Simulation summary

formula & space group & method & result \\
\hline
Pd2OCl2 & I41/amd & a calculation of effective masses (r2SCAN on HSE06's structure, without spin-orbit coupling) & avg. m$_{h}$* 1.84 m0; conduction-band density of states effective mass 4.68 m0; lightest principal electron mass 0.96 m0; heaviest principal electron mass 2.95 m0; energy of the next band above the CBM at the same k-point, relative to the CBM 0.85 eV; m*$_{DOS}$,h 2.92 m0 \\
tetragonal RbAg$_{2}$PS$_{4}$ & I$\bar{4}$2m, tetragonal & r²SCAN & r2SCAN-calculated ε$_{inf}$ 5.43 \\